Compound, Symmetry, System, Functional, Remark, Result
clean (111) surface of copper, -, "Cl atom (in CCl2; bonded to C, and to Cu of the surface; one of 2 alike) of reacted CCl4 (split into CCl2 (on Cu) and 2 × Cl (on Cu)), 1.14 nm⁻² coverage", r2SCAN ΔSCF on r2SCAN+rVV10 geometries, "its lab check passed, but had no case like this; other products may be lower", Fermi-referenced Cl 2p3/2 XPS binding energy calibrated to a single measured peak 199.66 eV
amorphous form of In2O3, -, "In atom (bonded to 6 O; 3.43 Å from the defect) at an O vacancy (charge +2; the missing O was bonded to 4 In; nearest metals In at 2.3 Å, In at 2.5 Å, In at 2.5 Å, In at 2.6 Å and In at 3.1 Å)", DFT (r2SCAN), "such values missed their lab check, which had only other elements; a learned potential made the glass", ¹¹⁵In NQCC (C_Q) 233 MHz; ηQ 0.60
"Cu(111) (bare) versus SiOCH, represented by methylated amorphous SiO2 with 2.8 Si–CH3 and 1.4 OH per nm²", -, "initial uptake of (diisopropylamino)silane after the inhibitor butanethiol (100 Pa; a full layer wherever it stays), precursor pressure of 10 Pa", transition-state theory on rev-vdW-DF2//r2SCAN+rVV10 (no better than guessing on published processes), "this method missed its lab check on sticking probabilities; first steps on ideal surfaces, not a film's selectivity; one patch of a glass that a learned potential made; the slab may have a lower form; this approach missed its lab check on selectivity; uptake on Cu(111) is rough", "lg of the substrate-to-substrate uptake rate ratio, Cu(111) divided by SiOCH, T = 150 °C -38.7; lg of the substrate-to-substrate uptake rate ratio, Cu(111) divided by SiOCH, T = 250 °C -31.0"
gas-phase dissociative electron attachment e⁻ + SeEtF → SeF⁻ + C2H5, -, -, ωB97M-V//ωB97X-D3(BJ), not checked against measurements, reaction threshold energy from thermochemistry at 0 K 0.46 eV
β-Si3N4(0001) termination carrying 6.0 NH2 + 6.0 NH per nm², -, "surface N atom (bonded to H and Si, and to Si of the adsorbate; donating an H bond to N; level with the adsorbate-free surface's top heavy atom) beside the adsorbed product of the step N-H* + Si2H6 → N-SiH3* + SiH4, 0.67 nm⁻² coverage", HSE06 ΔSCF on r2SCAN+rVV10 geometries, "its lab check passed, but had no case like this; the product may have lower forms", BE(N 1s) relative to E_vac of the surface prior to adsorption (single-line experimental calibration) 401.54 eV; N 1s relative binding energy (substrate line set to zero) 1.11 eV
"wurtzite AlN with In on 8.33% of the cation sites, with the dopants filling adjacent basal planes in turn", -, "stress-free, Al44In4N48 cell", DFT (PBEsol), -, "ε⊥^S (static, E ⊥ c) 8.62; static dielectric constant parallel to c at constant strain, ε∥^S 10.06"
CoSi2, No. 225, "unsupported (110) film with a thickness of 1.88 nm, made, 10-atomic-layer film with current flowing along [001] at 300 K", PBEsol on rescaled r2SCAN geometries, not checked against measurements, "conductance per unit width in the ballistic limit 11.8 G₀/nm; conductance per unit cross-section in the ballistic limit 0.486 ×10¹⁵ S/m²; conductance per unit cross section relative to bulk in the ballistic limit 0.603; conductivity ratio σ/σ_bulk assuming equal, constant relaxation times 0.356"
Cl adatom layer on the (111) face of platinum, -, periodic surface cell of 1.29 square nanometres, rev-vdW-DF2, -, "work function of the adsorbate-covered surface at 6.2 per nm² 6.06 eV; Δq_Bader per adsorbate (mean, negative for electron gain) at 6.2 nm⁻² -0.28 e; work function of the adsorbate-covered surface at 7.8 per nm² 6.28 eV; Δq_Bader per adsorbate (mean, negative for electron gain) at 7.8 nm⁻² -0.27 e; work function of the adsorbate-covered surface at 9.3 per nm² 6.46 eV; Δq_Bader per adsorbate (mean, negative for electron gain) at 9.3 nm⁻² -0.25 e"
non-crystalline SiO2 with 4.1 surface OH groups per square nanometer, -, "reaction O-H* + HfCp2Cl2 → O-Hf(C5H5)Cl2* + CpH (HfCp2Cl2 = dichlorobis(cyclopentadienyl)hafnium), at a gas pressure of 10 Pa, in a 1.45 nm² simulation cell", transition-state theory on rev-vdW-DF2//r2SCAN+rVV10, this method missed its lab check on sticking probabilities; a higher saddle may lie on the way; includes a surface proton's move; one patch of a glass that a learned potential made; the adsorbed and transition states count from slightly different forms of the surface; the slab has a lower form; with estimated vibrations, "log10 of the net rate per site in s⁻¹ at 150 °C, ignoring competing reactions -5.1; log10 of the net rate per site in s⁻¹ at 250 °C, ignoring competing reactions -4.7; log10 of the net rate per site in s⁻¹ at 350 °C, ignoring competing reactions -4.5; log10 of the net rate per site in s⁻¹ at 450 °C, ignoring competing reactions -4.3"
hydroxylated m-HfO2(-111) with terminal and bridging OH coverages of 2.3 and 2.3 nm⁻², -, "N atom (in C6H17HfN2; bonded to 2 C and Hf) of the adsorbed product of the step O-Hf(NEtMe)3* → O-HfH(NEtMe)2* + MeN=CHMe (earlier: Hf(NEtMe)4 binds at O-H and loses NEtMe as HNEtMe), 0.76 nm⁻² coverage", PBEsol ΔSCF on r2SCAN+rVV10 geometries, "its lab check passed, but had no case like this; the product may have lower forms", BE(N 1s) relative to E_vac of the surface prior to adsorption (single-line experimental calibration) 402.69 eV
"indium gallium oxide (amorphous, 1 In per 1 Ga)", -, "In atom (bonded to 6 O; 3.91 Å from the defect) at an O vacancy holding one H (charge +1; as H on metal; the missing O was bonded to 1 In and 3 Ga; nearest metals Ga at 1.8 Å, In at 2.0 Å, Ga at 2.5 Å, Ga at 2.7 Å and Ga at 3.0 Å)", LAK on r2SCAN geometries, "such values missed their lab check, which had only other elements; a learned potential made the glass", ¹¹⁵In NQCC (C_Q) 212 MHz
bare ruthenium(0001), -, "reaction Ru(chd)(CO)3 → Ru(chd)(CO)2* + CO* (Ru(chd)(CO)3 = tricarbonyl(1,3-cyclohexadiene)ruthenium) at a full inhibitor layer of acetylacetone (enol) (bound by Hacac → C5H7O2* + ½ H2; 2.5 per nm²), at a gas pressure of 10 Pa, in a 1.57 nm² simulation cell", transition-state theory on r2SCAN+rVV10, "not checked against measurements; from a constrained structure, not a true saddle; the inhibitors move aside, over an unknown barrier; the top may be a constrained point on the way into the layer; with estimated vibrations", "log10 of the net rate per site in s⁻¹ at 150 °C, ignoring competing reactions -10.9; log10 of the net rate per site in s⁻¹ at 250 °C, ignoring competing reactions -9.3; log10 of the net rate per site in s⁻¹ at 350 °C, ignoring competing reactions -8.1"
gaseous ScCl2(OMe)⁺, -, "doublet, cation of: dichloro(methoxo)scandium", ωB97X-D3(BJ), -, charge on the Sc atom from Hirshfeld population analysis (HPA) 0.89 e; per-atom Cl Hirshfeld charge -0.13 e; Hirshfeld charge on the methoxy ligand 0.37 e; integrated spin density on the Sc atom (Hirshfeld partitioning) 0.01; Hirshfeld spin on each Cl 0.02; Hirshfeld spin density on the methoxy group 0.96
otherwise clean Si(001)-(2×1) surface, -, "band of the Si-Cl stretch of Cl bonded to Si (mixed with the motion of the slab's own bonds; one mode per cell) at the reacting site before the step Cl* + H* → HCl(g) (at neighbouring atoms of two dimers in one row (Si-Cl and Ge-H)), slab model with a cell area of 2.4 nm²", r2SCAN+rVV10, -, band position (harmonic approximation) 525 cm^-1; harmonic frequency of the deuterated isotopologue (D replacing H) 525 cm^-1
an isolated pair of neutral N and Cd atoms, -, "lowest electronic state found, relative to the separate atoms", scalar-relativistic PBE0, not checked against measurements, E_int at R = 1 Å 51.06 eV; E_int at R = 1.1 Å 32.52 eV; E_int at R = 1.2 Å 20.71 eV; E_int at R = 1.3 Å 13.08 eV; E_int at R = 1.4 Å 8.158 eV; E_int at R = 1.5 Å 5.007 eV
interstitial Na in amorphous Ti42C17N41, -, "relaxed from the largest voids, site-averaged", DFT (r2SCAN), a learned potential made the glass, "Bader partial charge of sodium at rest, not at the saddle point 0.82 e; volume assigned to sodium at rest by Bader partitioning of the charge density 7.3 Å3; μ(Na) at the equilibrium site 0.0 μB; d_min(Na–X) at rest, X = any neighbouring atom 2.24 angstrom"
HfSiO4, No. 141, "Ge_{Hf}, charge -1, spin 1/2, about C2v symmetry, nucleus: Ge with 6 O at 2.07 to 2.20 Å, part of the defect and with the most spin", PBEsol on HSE06 geometries, this charge is never the stable one; the isotropic part lacks core polarization, ⁷³Ge Fermi contact hyperfine interaction -1455 MHz; ⁷³Ge anisotropic hf coupling A_aniso (A∥ = A_iso + 2A_aniso) -2.77 MHz
hexagonal wurtzite Al0.67Sc0.33N with a cation-site Mg fraction of 8.33% and an anion-site O fraction of 8.33%, -, "zero stress, one Al28Sc16Mg4N44O4 special quasirandom structure (SQS), single-domain", DFT (PBEsol), not checked against measurements, C11 278 GPa; C12 148 GPa; C13 130 GPa; C33 157 GPa; C44 98 GPa
gas-phase dissociation Ru(MeCp)(dmpd)⁻ (rearranged) → Ru(dmpd) + MeCp⁻, -, "dmpd: 2,4-dimethylpentadienyl", ωB97M-V//ωB97X-D3(BJ), not checked against measurements; the ion is at best metastable, 0 K dissociation energy 3.18 eV
elementary step CNH2* → NH2* + C* on NbSi2(10-12) with Si termination, -, -, harmonic transition-state theory on optB88-vdW//rev-vdW-DF2, the same calculation in rev-vdW-DF2 missed its lab check on barriers; the surface itself rearranges, log10(kf/s⁻¹) at 200 °C 2.1; log10(kf/s⁻¹) at 300 °C 4.1; log10(kf/s⁻¹) at 400 °C 5.5
elementary step TaHBr4(ads) + H(ads) → TaBr4(ads) + H2(ads) on the Al-terminated (110) surface of Al3Ta, -, -, harmonic transition-state theory on optB88-vdW//rev-vdW-DF2, the same calculation in rev-vdW-DF2 missed its lab check on barriers, "log10 k_fwd (s⁻¹ per site, unit coverages) at 200 °C 1.0; log10 k_fwd (s⁻¹ per site, unit coverages) at 300 °C 3.2; log10 k_fwd (s⁻¹ per site, unit coverages) at 400 °C 4.7; log₁₀(k_−1/s⁻¹), reverse step, per site with θ = 1 for each reacting adsorbate, T = 300 °C -1.2"
water attack in the aqueous phase that breaks the Si–Si bond of Si(OH)2-Si on a (100)-type edge of a ten-atom silicon cage passivated with hydrogen, -, "direct mechanism in pure water, no adduct, 3 extra explicit H2O", LC-ωPBE-D3(BJ)/SMD//B3LYP-D4, this method missed its lab check, "overall free-energy barrier ΔG‡ (25 °C, largest climb from the reactants or any earlier minimum) 81.8 kJ/mol; log10(k_Eyring/s⁻¹) per bond at 25 °C in pure water -1.5"
diamond-cubic Ge, -, "C_{Ge}–O_{i} pair, at the measured lattice, charge 0, atom: O with 2 Ge at 1.77 to 1.80 Å, part of the defect", HSE06 ΔSCF on r2SCAN geometries, such values missed their lab check; one k-point can split like atoms by about 0.3 eV, O 1s binding energy minus that of interstitial oxygen in charge state 0 0.10 eV
CH3N(CH)CH3* dissociation to CH3N(CH)CH2* + H* at the (111) surface of iridium, -, -, RPBE//rev-vdW-DF2, not checked against measurements, ΔE of reaction with adsorbates at infinite separation -0.02 eV
bare RuAl(110), -, "C atom (in CH3; bonded to 3 H, and to Al and 2 Ru of the surface) of reacted GaMe3 (split into CH3Ga (on Ru), CH3 (on Ru) and CH3 (on Al and Ru)), coverage 1.00 per nm²", r2SCAN ΔSCF on r2SCAN+rVV10 geometries, not checked against measurements; other products may be lower, "C 1s core-electron binding energy shift (ΔCEBE) from C attached to 3 H and one Ga in gaseous Me3Ga, with the substrate's pre-adsorption work function φ added -0.65 eV; initial-state part of the C 1s shift (relative to C bonded to 3 H and Ga in gaseous GaMe3, after adding the adsorbate-free surface's work function) 2.51 eV; final-state (screening) part of the C 1s shift (relative to C bonded to 3 H and Ga in gaseous GaMe3, after adding the adsorbate-free surface's work function) -3.16 eV"
aqueous oxidation of the Si-H bond of Si(OSiH3)3-H (a cluster model of silicon's native oxide) by H2O2 with NH3, -, "3 extra explicit H2O, preassociated etchant at 1 mol/L, multistep oxidation", r2SCAN-D4/SMD//B3LYP-D4, this method missed its lab check, "free energy of the pre-reaction complex with respect to the isolated reactants at 25 °C 35.3 kJ/mol; G_rel of the 1st TS (forming Si–O bond, 25 °C, zero at separated reactants) 59.7 kJ/mol; Gibbs free energy of the intermediate (adduct) relative to the separated reactants at 25 °C 27.3 kJ/mol; Gibbs free energy change from the free reactants to the second transition state (H–O bond forms as the Si–H and O–O bonds break) at 25 °C 39.6 kJ/mol; Gibbs free energy of the product complex relative to the separated reactants at 25 °C -438.8 kJ/mol"
outward hopping of H at the Si termination of NiSi2(111), -, "2.0 H/nm², subsurface (≤ 2.58 Å deep) → surface, most stable site of each", BEEF-vdW on rescaled rev-vdW-DF2 geometries, not checked against measurements, ZPE-uncorrected overall barrier 0.32 eV
low-density non-crystalline InGaZnO4 (mass density 4.75 g/cm³), -, "In atom (bonded to 5 O at 2.08 to 2.27 Å), non-defective cell, melt-quench realization 8", HSE06 on r2SCAN geometries, "such values missed their lab check, which had only other elements; a learned potential made the glass", ¹¹⁵In NQCC (C_Q) -167 MHz
gas-phase DEA pathway of MoCl(CO) with MoCl⁻ as the ionic fragment and CO as the neutral fragment, -, -, r2SCAN-D4//ωB97X-D3(BJ), not checked against measurements; a ground state's spin is unsure, reaction threshold energy from thermochemistry at 0 K 0.50 eV
interstitial B inside the layer in free-standing monolayer 2H-MoTe2, -, -, dielectric-dependent range-separated hybrid r2SCAN, -, equilibrium charge state at midgap 0.00 e; most positive stable charge state 1 e; most negative stable charge state -1 e
RhAl, No. 221, "nitrogen atoms inserted at random interstitial positions, 6.1 for every 100 atomic sites of the perfect crystal", DFT (PBEsol), "a cell changed shape, which a film might not allow; not fully relaxed", crystal density 7.96 g cm⁻³; relative volume difference from the pristine crystal with the same number of sites (uncertain by 0.5 percentage points or more) 4.7 %
4H-SiC(0001) covered with H, -, "reaction SiHCl(g) + H* → SiH2Cl* (insertion in a surface bond) at a surface Si atom, 0.98 nm² simulation cell", ωB97M-V//r2SCAN+rVV10, not checked against measurements, "transition-state energy relative to the adsorbed state 0.24 eV; transition-state energy relative to the separated reactants -0.11 eV; reverse barrier height Eb,rev 1.70 eV"